{"formula": "TiO2 in the α-PbO2 structure with 1 Ti replaced by Be and 1 oxygen vacancy in a cell of 8 formula units", "case": "most stable arrangement identified, P1 cell fully relaxed at 0 GPa", "xc": "HSE06 on r²SCAN+rVV10 geometries", "remark": "not checked against measurements; the α-PbO2-type cell is partly reconstructed; the α-PbO2-type cell's phonons weren't tested", "theoretical bandgap [eV]": 4.3}
{"formula": "organosilicate glass (SiCOH) in porous form (methyl:Si = 2:3, cell formula Si27C18O45H54)", "case": "reaction Si-O + HBr → Si-Br + H-O of one molecule with one Si-O bond, reactant complex at a single typical site: bond length 1.62 Å, Si under attack with 3 O and 1 C neighbors, departing O with 2 Si neighbors and a bond angle of 141°", "xc": "r²SCAN+rVV10", "remark": "the glass is a bond-switching model", "QTAIM charge of the attacked Si center [e]": 3.15, "net Bader charge on the departing O [e]": -1.63, "net Bader charge on the reacting molecule's Br [e]": -0.23, "Bader charge on the transferred H atom [e]": 0.22}
{"formula": "PbCaLi", "sg": "P-6m2", "case": "r2SCAN-relaxed structure", "xc": "PBEsol + Boltzmann transport with a constant relaxation time", "remark": "the same calculation in r2SCAN missed its lab check on Hall coefficients for a constant mean free path", "weak-field ordinary Hall coefficient at 295 K with the magnetic field along the a axis [×10⁻¹⁰ m³/C]": 18.7, "low-field ordinary Hall coefficient R_H at 295 K for B ∥ c [×10⁻¹⁰ m³/C]": 18.9, "orientation-averaged normal Hall coefficient at 295 K (low field, negative for n-type conduction) [×10⁻¹⁰ m³/C]": 18.8}
{"formula": "Gd-substituted polar orthorhombic Hf0.5Zr0.5O2 with Gd on 6.25% of cation sites and 1.56% of the O sites vacant to compensate it", "case": "in-plane cell vectors of the polar phase's (001) plane scaled by +1% biaxial strain, own orientation of lowest energy, one special quasi-random Hf15Zr15Gd2O63 cell", "xc": "LDA", "remark": "not checked against measurements", "smallest of the three pseudocubic lattice parameters [Å]": 4.987, "middle pseudocubic lattice parameter [Å]": 5.065, "longest pseudocubic lattice constant [Å]": 5.265}
{"formula": "an O vacancy holding two H in amorphous In-Ga-Zn oxide (In:Ga:Zn = 2:1:3)", "case": "Fermi level at the conduction band minimum, against ½O2 and ½H2", "xc": "HISS", "remark": "a learned potential made the glass; not checked against measurements", "standard deviation of the defect formation energy across sites (q = +2) [eV]": 0.59, "standard deviation of the defect formation energy across sites (q = 0) [eV]": 0.52}
{"formula": "the gas-phase reaction GeH3(iPr) → GeH4 + propene", "xc": "ωB97M(2)//ωB97M-V", "remark": "not checked against measurements", "single-step enthalpy barrier at 298 K [kJ/mol]": 404.2}
{"formula": "AlRh", "sg": "Pm-3m", "case": "tungsten replacing rhodium (W_Rh)", "xc": "GGA-PBEsol", "remark": "not checked against measurements", "ΔE_f relative to the most stable W site (Rh-rich limit set by E_f = 0 for a native defect) [eV]": 1.38, "ΔE_f relative to the most stable W site (Al-rich limit set by E_f = 0 for a native defect) [eV]": 0.00, "ΔE_f relative to the most stable W site (midpoint chemical potentials) [eV]": 0.00}
{"formula": "a-InGaZnO4 (cooling rate 3 K/ps)", "case": "Zn atom (bonded to 4 O; 3.74 Å from the defect) at an O vacancy holding two H (charge +2; as one H on metal and a hydroxyl; the missing O was bonded to 2 In, 1 Ga and 1 Zn; nearest metals Ga at 1.9 Å, Zn at 2.1 Å, In at 2.3 Å, In at 2.5 Å and Zn at 3.3 Å)", "xc": "LAK on r²SCAN geometries", "remark": "such values missed their lab check; a learned potential made the glass", "⁶⁷Zn NMR quadrupolar coupling parameter C_Q [MHz]": -11.6}